Calculated properties

At the HLE16 level, an antimony substitutional on selenium (SbSe) (site 1 of 2) in Sn3S4Se2 (P3m1, trigonal) (1 in 14) shows a total magnetic moment per cell of 1.007 μ_B and a maximum local spin moment of 0.287 μ_B. According to HSE06, InAg (P6/mmm, hexagonal) has a theoretical VBM–CBM gap of 0.00 eV. According to r²SCAN+SOC, neutral antisite indium on the arsenic sublattice (InAs) (site 3 of 3) in In6P2As3Sb (C2, monoclinic) (36-atom cell, from the pure elements) (remark: doubtful: it includes the strain energy of another functional's geometry) has a defect formation enthalpy ΔH_f of 2.13 eV. At the MVS level, a neutral missing rhodium atom (Va_{Rh}) in Rh3V (P63/mmc, hexagonal) (24-atom cell) shows a DOS within ~0.4 eV of E_F of 0.884 states/eV per atom. At the PET-MAD-S 1.6 (machine-learned potential) level, Cu3PtSr2As4 (P-4m2, tetragonal) shows a formation energy from the elements of -0.62 eV atom⁻¹. At the HSE06 level, a neutral Sr vacancy in SrAg6Sn2 (P4/mmm) (36-atom cell) shows a DOS within ~0.4 eV of E_F of 0.284 states/eV per atom. According to r²SCAN-L, As substituting for In in CuAu-ordered CuInS2 (P-4m2) (1 in 8) (remark: doubtful: it includes the strain energy of another functional's geometry) has a substitutional energy of 2.37 eV. According to HSE06, a neutral missing lanthanum atom (VLa) in ZnLaSi (P63/mmc, hexagonal) (24-atom cell, from the pure elements) (remark: doubtful: it includes the strain energy of another functional's geometry) has a defect formation enthalpy ΔH_f of 4.28 eV. At the PBEsol level, the (010) surface of CuAlSTe (Cc) (4.0 Å film) shows an ionisation energy of 5.48 eV. According to r²SCAN+D4, a neutral Ag vacancy (next to 9 Ag, 2 Ca and 1 Zn) in CaAg11Zn (P-1) (26-atom cell, from the pure elements) (remark: doubtful: it includes the strain energy of another functional's geometry) has a defect formation enthalpy ΔH_f of 0.96 eV. According to HSE06, Cd3SnSe4 (I-42m, tetragonal) has a V/N of 31.2 Å3/atom. According to HISS, Si substituting for W (12-fold site) in W (Pm-3n) (1 in 32) has a DOS within ~0.4 eV of E_F of 0.331 states/eV per atom. According to HSE06, a neutral missing gold atom (VAu) in Au2GeSb (R-3m, rhombohedral) (28-atom cell) has a DOS within ~0.4 eV of E_F of 0.381 states/eV per atom. According to N12, a neutral native gallium interstitial (Ga_{i}) in Al3Ga2BAs6 (Cm, monoclinic) (72-atom cell) has a total magnetic moment per cell of 1 μ_B and a maximum local spin moment of 0.138 μ_B. At the HSE06 level, a (11-20)-oriented surface of Ga2In2AsSb3 (P3m1, trigonal) (8.8 Å film) shows a theoretical VBM–CBM gap of 1.51 eV. According to r²SCAN+SOC, S substituting for Sb in Al6P5Sb (C2) (1 in 4) has a theoretical largest eigenvalue gap in the neighborhood of the Fermi level of 1.275 eV and a theoretical highest occupied to lowest unoccupied eigenvalue gap of 0.000 eV.